DFT results

Ni at the Σ3 (112)[1-10] coherent twin boundary in bcc Mo, solute coverage 1.37 atoms/nm² / RPBE (remark: the same calculation in r2SCAN missed its lab check) / segregation energy at the most stable site, relative to the most stable site in bulk Mo (negative = bound) -0.39 eV